Computed values

crystal & symmetry & theory & ε∞ (r2SCAN) & lab value \\
\hline
BeP2N4 & R-3 & r2SCAN & 4.20 & - \\
NaPb2BiO6 & R3 & r2SCAN & 6.58 & - \\
Ba2Ti11O24 & P1 & r2SCAN & 5.28 & - \\
Cu2CdSiTe2Se2 & Fmm2 & r2SCAN & 9.74 & - \\
Ba5Nb4O15 & P-3m1 & r2SCAN & 4.64 & - \\
Ag2ZnGeTe4 & I-4 & r2SCAN & 11.82 & - \\
Ag2MgSiSe3S & Pc & r2SCAN & 5.78 & - \\
double perovskite Ba2CaTeO6 & - & r2SCAN & 3.67 & - \\
CuScSeS & P3m1 & r2SCAN & 10.17 & - \\
strontium zinc silicate & P-42_1m & r2SCAN & 2.83 & - \\
K2Sb4S7 & C2/c & r2SCAN & 6.58 & - \\
BiScO4 & P2/c & r2SCAN & 5.42 & - \\
Bi4Ti3O12 & Aea2 & r2SCAN & 6.23 & - \\
Hg3BeTe4 & P-43m & r2SCAN & 11.57 & - \\
ScSbS3 & P21/m & r2SCAN & 8.16 & - \\
Ag2Al2SeS3 & C2 & r2SCAN & 5.47 & - \\
Mg2GaSbO6 & R3 & r2SCAN & 3.67 & - \\
ordered ZnTe0.5S0.5 & P-4m2 & r2SCAN & 6.72 & - \\
Ag2BeSnS4 & I-4 & r2SCAN & 6.70 & - \\
GaAl2N3 & Cmc2_1 & r2SCAN & 4.56 & - \\
CaBi4O9 & P2/c & r2SCAN & 5.91 & - \\
orthorhombic bismuth metasilicate & Cmc2_1 & r2SCAN & 4.45 & - \\
anatase titanium dioxide & - & r2SCAN & 6.01 & electronic permittivity 6.25 (anatase, at 600 nm) \\
Cu2InAlS4 & I-4 & r2SCAN & 6.92 & - \\
defect chalcopyrite zinc gallium telluride & - & r2SCAN & 8.92 & - \\
ordered CdTe0.75Se0.25 & P-43m & r2SCAN & 7.32 & - \\
NbO(AsO4) & Cc & r2SCAN & 3.85 & - \\
chalcopyrite silver gallium telluride & - & r2SCAN & 9.84 & electronic permittivity 11.86 (in the basal plane, 300 K) \\
La2GaN3 & C2/c & r2SCAN & 7.66 & - \\
PaTaO5 & C2/c & r2SCAN & 4.97 & - \\
Y6PoO12 & R-3 & r2SCAN & 4.22 & - \\
BaSrHfZrO6 & F-43m & r2SCAN & 4.28 & - \\